## bimolecular gas-phase exchange IrCl3 + SiH2I2 → IrCl2I + SiH2ClI
ωB97X-D3(BJ) results
Ir-I distance (new bond in the first product): 2.47 Å
Ir-I Mayer bond order (new bond in the first product): 1.21
Hirshfeld charge on the Ir in the first product: 0.20 e
Si-Cl distance (new bond in the second product): 2.04 Å
Si-Cl Mayer bond order (new bond in the second product): 1.18
Hirshfeld charge on the Si in the second product: 0.30 e